Simulation summary

harmonic transition-state theory on rev-vdW-DF2 run on reaction Ti(NH2)CpCl* → Ti(NH2)(Cp)* + Cl* on N/Ti-terminated TiN(100) (remark: this method missed its lab check on barriers) finished: 200 °C forward rate constant, log10(k/s⁻¹) = 4.2, 300 °C forward rate constant, log10(k/s⁻¹) = 5.7, 400 °C forward rate constant, log10(k/s⁻¹) = 6.8, log₁₀(k_−1/s⁻¹), reverse step, per site with θ = 1 for each reacting adsorbate, T = 300 °C = 11.5
harmonic transition-state theory on rev-vdW-DF2 run on MoO2I(a) → MoOI(a) + O(a) on the Mo(321) facet (remark: this method missed its lab check on barriers) finished: 200 °C forward rate constant, log10(k/s⁻¹) = 11.4, 300 °C forward rate constant, log10(k/s⁻¹) = 11.7, 400 °C forward rate constant, log10(k/s⁻¹) = 11.9, log₁₀(k_−1/s⁻¹), reverse step, per site with θ = 1 for each reacting adsorbate, T = 300 °C = 4.6
harmonic transition-state theory on RPBE//rev-vdW-DF2 run on surface reaction SiH2Cl2(ads) → SiH2Cl(ads) + Cl(ads) on ScSi(010) with mixed Sc/Si termination (c < a < b) (remark: it probably has a faster way to split; no saddle was found on the path) finished: 200 °C forward rate constant, log10(k/s⁻¹) = 13.0, 300 °C forward rate constant, log10(k/s⁻¹) = 13.1, 400 °C forward rate constant, log10(k/s⁻¹) = 13.1, log10 of the reactive sticking coefficient at 300 °C = 0.0
harmonic transition-state theory on r²SCAN+rVV10//rev-vdW-DF2 run on the reaction CH3O* → CH3* + O* on Al-terminated θ-CuAl2(001) (remark: the same calculation in rev-vdW-DF2 missed its lab check on barriers) finished: 200 °C forward rate constant, log10(k/s⁻¹) = 2.5, 300 °C forward rate constant, log10(k/s⁻¹) = 4.5, 400 °C forward rate constant, log10(k/s⁻¹) = 6.0, log₁₀(k_−1/s⁻¹), reverse step, per site with θ = 1 for each reacting adsorbate, T = 300 °C = -8.6
harmonic transition-state theory on r²SCAN+rVV10//rev-vdW-DF2 run on the reaction AlH3(N(CH3)3)* → AlH3* + N(CH3)3* on Al/Ni-terminated NiAl(110) precovered with 3.7 (Cp) per nm², 1.64 nm² cell (remark: the same calculation in rev-vdW-DF2 missed its lab check on clean surfaces' barriers; only an estimate, as no saddle converged; may be too fast, as any rise to the separated fragments isn't counted) finished: 200 °C forward rate constant, log10(k/s⁻¹) = 4.7, 300 °C forward rate constant, log10(k/s⁻¹) = 6.2, 400 °C forward rate constant, log10(k/s⁻¹) = 7.3, log10(sr) at 300 °C, with sr the reactive sticking coefficient without blocking by the layer = -1.8
harmonic transition-state theory on r²SCAN+rVV10//rev-vdW-DF2 run on CH2(a) → CH(a) + H(a) on the Co(0001) facet (remark: the same calculation in rev-vdW-DF2 missed its lab check on barriers) finished: 200 °C forward rate constant, log10(k/s⁻¹) = 9.7, 300 °C forward rate constant, log10(k/s⁻¹) = 10.3, 400 °C forward rate constant, log10(k/s⁻¹) = 10.7, log₁₀(k_−1/s⁻¹), reverse step, per site with θ = 1 for each reacting adsorbate, T = 300 °C = 8.0
harmonic transition-state theory on optB88-vdW//rev-vdW-DF2 run on the reaction Al(CH3CH(CH2)CH3)2(Cp)* → Al(CH3CH(CH2)CH3)2* + (Cp)* on Al/Ir-terminated IrAl(110) (remark: the same calculation in rev-vdW-DF2 missed its lab check on barriers) finished: 200 °C forward rate constant, log10(k/s⁻¹) = 12.3, 300 °C forward rate constant, log10(k/s⁻¹) = 12.5, 400 °C forward rate constant, log10(k/s⁻¹) = 12.7, log₁₀(k_−1/s⁻¹), reverse step, per site with θ = 1 for each reacting adsorbate, T = 300 °C = 9.0, log10 of the reactive sticking coefficient at 300 °C = 0.0
harmonic transition-state theory on optB88-vdW//rev-vdW-DF2 run on reaction HCl* + O* → OH* + Cl* on Si-terminated C49-TiSi2(021) (axes a < c < b) (remark: the same calculation in rev-vdW-DF2 missed its lab check on barriers) finished: 200 °C forward rate constant per site at unit coverages, log10(k/s⁻¹) = 11.8, 300 °C forward rate constant per site at unit coverages, log10(k/s⁻¹) = 11.8, 400 °C forward rate constant per site at unit coverages, log10(k/s⁻¹) = 11.7, log₁₀(k_−1/s⁻¹), reverse step, per site with θ = 1 for each reacting adsorbate, T = 300 °C = 3.8
harmonic transition-state theory on r²SCAN+rVV10//rev-vdW-DF2 run on dissociation step MoO(HCl)(NH)Cl2(ad) → MoO(NH)Cl2(ad) + HCl(ad) on β-Mo2N(001) with mixed Mo/N termination (remark: the same calculation in rev-vdW-DF2 missed its lab check on barriers; only an estimate, as no saddle converged) finished: 200 °C forward rate constant, log10(k/s⁻¹) = 9.8, 300 °C forward rate constant, log10(k/s⁻¹) = 10.3, 400 °C forward rate constant, log10(k/s⁻¹) = 10.7
harmonic transition-state theory on optB88-vdW//rev-vdW-DF2 run on BOH(a) → OH(a) + B(a) on the W(110) facet (remark: the same calculation in rev-vdW-DF2 missed its lab check on barriers) finished: 200 °C forward rate constant, log10(k/s⁻¹) = -1.2, 300 °C forward rate constant, log10(k/s⁻¹) = 1.0, 400 °C forward rate constant, log10(k/s⁻¹) = 2.6, log₁₀(k_−1/s⁻¹), reverse step, per site with θ = 1 for each reacting adsorbate, T = 300 °C = 3.3
harmonic transition-state theory on RPBE//rev-vdW-DF2 run on the reaction cyclo[C(CC)CCHCHCH]* → CCHCHCHCCC* on Al/Co-terminated CoAl(110) finished: 200 °C forward rate constant, log10(k/s⁻¹) = 5.4, 300 °C forward rate constant, log10(k/s⁻¹) = 6.8, 400 °C forward rate constant, log10(k/s⁻¹) = 7.9, log10 of the reverse rate constant in s⁻¹ at 300 °C = 8.2
harmonic transition-state theory on r²SCAN+rVV10//rev-vdW-DF2 run on cyclo[C(CH2CH3)(SiI)CHCHCHCH](a) → cyclo[C(CH2CH3)(Si)CHCHCHCH](a) + I(a) step on a NiSi2(111) slab with Si termination (remark: the same calculation in rev-vdW-DF2 missed its lab check on barriers) finished: 200 °C forward rate constant, log10(k/s⁻¹) = 10.3, 300 °C forward rate constant, log10(k/s⁻¹) = 10.6, 400 °C forward rate constant, log10(k/s⁻¹) = 10.9, log₁₀(k_−1/s⁻¹), reverse step, per site with θ = 1 for each reacting adsorbate, T = 300 °C = 10.4
harmonic transition-state theory on r²SCAN+rVV10//rev-vdW-DF2 run on the reaction Zn(C2H5)* + H* → Zn* + C2H6* on Ir(111) (remark: the same calculation in rev-vdW-DF2 missed its lab check on barriers) finished: 200 °C forward rate constant per site at unit coverages, log10(k/s⁻¹) = 1.8, 300 °C forward rate constant per site at unit coverages, log10(k/s⁻¹) = 3.6, 400 °C forward rate constant per site at unit coverages, log10(k/s⁻¹) = 4.9, log₁₀(k_−1/s⁻¹), reverse step, per site with θ = 1 for each reacting adsorbate, T = 300 °C = 4.3
harmonic transition-state theory on rev-vdW-DF2 run on splitting of SiHCH3* into co-products CH3* and SiH* on the (0001) face of ruthenium (remark: this method missed its lab check on barriers; a bond is so stretched that an adsorbate may be little more than its pieces; the barrier may be far too high, as the path may not begin at the reactant's lowest pose) finished: 200 °C forward rate constant, log10(k/s⁻¹) = 0.8, 300 °C forward rate constant, log10(k/s⁻¹) = 2.8, 400 °C forward rate constant, log10(k/s⁻¹) = 4.2
harmonic transition-state theory on r²SCAN+rVV10//rev-vdW-DF2 run on the reaction Ni(CH3N(CH3)CHCH(CH3)O)(dmap)* → Ni(dmap)* + CH3N(CH3)CHCH(CH3)O* on Ni/Si-terminated NiSi(111), dmap: 1-dimethylamino-2-propoxide (remark: the same calculation in rev-vdW-DF2 missed its lab check on barriers; the saddle has no imaginary mode on a rigid slab; the barrier may be too low, as DFT didn't follow the whole path) finished: 200 °C forward rate constant, log10(k/s⁻¹) = 9.6, 300 °C forward rate constant, log10(k/s⁻¹) = 10.2, 400 °C forward rate constant, log10(k/s⁻¹) = 10.6, log₁₀(k_−1/s⁻¹), reverse step, per site with θ = 1 for each reacting adsorbate, T = 300 °C = -5.9
harmonic transition-state theory on r²SCAN+rVV10//rev-vdW-DF2 run on Sc(C2H4)Cl2(ads) → ScCl2(ads) + C2H4(ads) on mixed-terminated (Al/Sc) Al3Sc(111) (remark: the same calculation in rev-vdW-DF2 missed its lab check on barriers) finished: 200 °C forward rate constant, log10(k/s⁻¹) = 8.9, 300 °C forward rate constant, log10(k/s⁻¹) = 9.9, 400 °C forward rate constant, log10(k/s⁻¹) = 10.6, log₁₀(k_−1/s⁻¹), reverse step, per site with θ = 1 for each reacting adsorbate, T = 300 °C = 8.6
harmonic transition-state theory on rev-vdW-DF2 run on the reaction Rh(acac)(cod)* → Rh(CH3C(O)CHC(CH2)O)(cod)* + H* on Rh(111) precovered with 1.3 acac per nm², 1.57 nm² cell, acac: acetylacetonate, cod: 1,5-cyclooctadiene (remark: this method missed its lab check on clean surfaces' barriers; may be too fast, as any rise to the separated fragments isn't counted) finished: 200 °C forward rate constant, log10(k/s⁻¹) = 8.8, 300 °C forward rate constant, log10(k/s⁻¹) = 9.5, 400 °C forward rate constant, log10(k/s⁻¹) = 10.0
harmonic transition-state theory on RPBE//rev-vdW-DF2 run on reaction NiCp2* → Ni(cyclo[CCHCHCHCH])(Cp)* + H* on Ni(111) finished: 200 °C forward rate constant, log10(k/s⁻¹) = 3.4, 300 °C forward rate constant, log10(k/s⁻¹) = 5.0, 400 °C forward rate constant, log10(k/s⁻¹) = 6.2, log₁₀(k_−1/s⁻¹), reverse step, per site with θ = 1 for each reacting adsorbate, T = 300 °C = -5.0, log10 of the reactive sticking coefficient at 300 °C = -12.7
harmonic transition-state theory on rev-vdW-DF2 run on elementary step AlCl2F* + * → AlCl2* + F* on Al3Ti(110) with Al termination (remark: this method missed its lab check on barriers) finished: 200 °C forward rate constant, log10(k/s⁻¹) = 6.9, 300 °C forward rate constant, log10(k/s⁻¹) = 8.0, 400 °C forward rate constant, log10(k/s⁻¹) = 8.8, log₁₀(k_−1/s⁻¹), reverse step, per site with θ = 1 for each reacting adsorbate, T = 300 °C = 11.2, log10 of the reactive sticking coefficient at 300 °C = 0.0
harmonic transition-state theory on rev-vdW-DF2 run on surface reaction PF(ads) → F(ads) + P(ads) on Al-terminated RuAl(100) (remark: this method missed its lab check on barriers; no saddle, as the path falls straight to the products) finished: 200 °C forward rate constant, log10(k/s⁻¹) = 10.6, 300 °C forward rate constant, log10(k/s⁻¹) = 10.9, 400 °C forward rate constant, log10(k/s⁻¹) = 11.1, log₁₀(k_−1/s⁻¹), reverse step, per site with θ = 1 for each reacting adsorbate, T = 300 °C = -8.4
harmonic transition-state theory on optB88-vdW//rev-vdW-DF2 run on elementary step MoO(OH)Br2(ads) + H(ads) → MoOBr2(ads) + H2O(ads) on tetragonal MoSi2(112) with Si termination (remark: the same calculation in rev-vdW-DF2 missed its lab check on barriers; the surface itself rearranges; only an estimate, as no saddle converged; further bonds break past the saddle) finished: 200 °C forward rate constant per site at unit coverages, log10(k/s⁻¹) = 3.6, 300 °C forward rate constant per site at unit coverages, log10(k/s⁻¹) = 5.4, 400 °C forward rate constant per site at unit coverages, log10(k/s⁻¹) = 6.6, log₁₀(k_−1/s⁻¹), reverse step, per site with θ = 1 for each reacting adsorbate, T = 300 °C = 12.2
harmonic transition-state theory on rev-vdW-DF2 run on dissociation of adsorbed CH2C(O)CHCC into adsorbed CCCHCO and CH2 on the Si-terminated CoSi2(111) surface (remark: this method missed its lab check on barriers) finished: 200 °C forward rate constant, log10(k/s⁻¹) = 0.4, 300 °C forward rate constant, log10(k/s⁻¹) = 2.7, 400 °C forward rate constant, log10(k/s⁻¹) = 4.3, log₁₀(k_−1/s⁻¹), reverse step, per site with θ = 1 for each reacting adsorbate, T = 300 °C = 7.8
harmonic transition-state theory on RPBE//rev-vdW-DF2 run on CHOH_ad → COH_ad + H_ad on RhSi(011) (MnP-type, Si-terminated, axes b < a < c) finished: 200 °C forward rate constant, log10(k/s⁻¹) = -1.5, 300 °C forward rate constant, log10(k/s⁻¹) = 1.1, 400 °C forward rate constant, log10(k/s⁻¹) = 2.9, log₁₀(k_−1/s⁻¹), reverse step, per site with θ = 1 for each reacting adsorbate, T = 300 °C = 6.8
harmonic transition-state theory on r²SCAN+rVV10//rev-vdW-DF2 run on reaction (Cp)* → cyclo[CCHCHCHCH]* + H* on N-terminated ε-TaN(10-11) (remark: the same calculation in rev-vdW-DF2 missed its lab check on barriers) finished: 200 °C forward rate constant, log10(k/s⁻¹) = 5.5, 300 °C forward rate constant, log10(k/s⁻¹) = 6.9, 400 °C forward rate constant, log10(k/s⁻¹) = 7.9, log₁₀(k_−1/s⁻¹), reverse step, per site with θ = 1 for each reacting adsorbate, T = 300 °C = -0.1
harmonic transition-state theory on rev-vdW-DF2 run on the reaction CHC* → C2* + H* on Ni-terminated δ-Ni2Si(100) (axes b < a < c) (remark: this method missed its lab check on barriers) finished: 200 °C forward rate constant, log10(k/s⁻¹) = 4.5, 300 °C forward rate constant, log10(k/s⁻¹) = 5.9, 400 °C forward rate constant, log10(k/s⁻¹) = 6.9, log₁₀(k_−1/s⁻¹), reverse step, per site with θ = 1 for each reacting adsorbate, T = 300 °C = 8.5
harmonic transition-state theory on rev-vdW-DF2 run on elementary step CH3CHCCCH2* → CH3CCCCH2* + H* on the Ru/Si-terminated (110) surface of RuSi in the CsCl structure type (remark: this method missed its lab check on barriers) finished: 200 °C forward rate constant, log10(k/s⁻¹) = 2.5, 300 °C forward rate constant, log10(k/s⁻¹) = 4.4, 400 °C forward rate constant, log10(k/s⁻¹) = 5.7, log₁₀(k_−1/s⁻¹), reverse step, per site with θ = 1 for each reacting adsorbate, T = 300 °C = 10.7, log10 of the reactive sticking coefficient at 300 °C = 0.0
harmonic transition-state theory on rev-vdW-DF2 run on the reaction AlBrI2* → AlBrI* + I* on Al-terminated Al3Ta(110) (remark: this method missed its lab check on barriers) finished: 200 °C forward rate constant, log10(k/s⁻¹) = 8.7, 300 °C forward rate constant, log10(k/s⁻¹) = 9.3, 400 °C forward rate constant, log10(k/s⁻¹) = 9.8, log₁₀(k_−1/s⁻¹), reverse step, per site with θ = 1 for each reacting adsorbate, T = 300 °C = 11.5, log10 of the reactive sticking coefficient at 300 °C = 0.0
harmonic transition-state theory on rev-vdW-DF2 run on the reaction Ti(N(CH3)2)2Cl* + AlH(CH3)2Cl* → Ti(N(CH3)2)2(CH3)Cl* + AlH(CH3)Cl* on Al-terminated γ-TiAl(110) (remark: this method missed its lab check on barriers; a bond is so stretched that an adsorbate may be little more than its pieces; a lower path, on which other bonds change too, may exist; the barrier may be far too high, as the path may not begin at the reactant's lowest pose) finished: 200 °C forward rate constant per site at unit coverages, log10(k/s⁻¹) = -4.2, 300 °C forward rate constant per site at unit coverages, log10(k/s⁻¹) = -1.3, 400 °C forward rate constant per site at unit coverages, log10(k/s⁻¹) = 0.7
harmonic transition-state theory on RPBE//rev-vdW-DF2 run on the reaction SiF2I2* → SiFI2* + F* on Si-terminated NbSi2(10-12) (remark: a lower path, on which other bonds change too, may exist; DFT didn't follow the whole path; the reactant is unbound in this method, so this means little) finished: 200 °C forward rate constant, log10(k/s⁻¹) = 4.7, 300 °C forward rate constant, log10(k/s⁻¹) = 6.0, 400 °C forward rate constant, log10(k/s⁻¹) = 6.9
harmonic transition-state theory on rev-vdW-DF2 run on elementary step CH3CH2CH2CH* → CH3CH2CH2C* + H* at the Al/Rh-terminated (110) surface of RhAl (remark: this method missed its lab check on barriers) finished: 200 °C forward rate constant, log10(k/s⁻¹) = 8.3, 300 °C forward rate constant, log10(k/s⁻¹) = 9.2, 400 °C forward rate constant, log10(k/s⁻¹) = 9.9, log₁₀(k_−1/s⁻¹), reverse step, per site with θ = 1 for each reacting adsorbate, T = 300 °C = 6.2
harmonic transition-state theory on RPBE//rev-vdW-DF2 run on elementary step SiBr2I* + * → SiBrI* + Br* on TaSi2(10-12) with Si termination finished: 200 °C forward rate constant, log10(k/s⁻¹) = 9.7, 300 °C forward rate constant, log10(k/s⁻¹) = 10.2, 400 °C forward rate constant, log10(k/s⁻¹) = 10.6, log₁₀(k_−1/s⁻¹), reverse step, per site with θ = 1 for each reacting adsorbate, T = 300 °C = 8.6
harmonic transition-state theory on rev-vdW-DF2 run on the reaction CH3NCH2* → CH3NCH* + H* on Si-terminated HfSi(210) (axes b < c < a) (remark: this method missed its lab check on barriers) finished: 200 °C forward rate constant, log10(k/s⁻¹) = 8.5, 300 °C forward rate constant, log10(k/s⁻¹) = 9.3, 400 °C forward rate constant, log10(k/s⁻¹) = 9.9, log₁₀(k_−1/s⁻¹), reverse step, per site with θ = 1 for each reacting adsorbate, T = 300 °C = 8.9, log10 of the reactive sticking coefficient at 300 °C = 0.0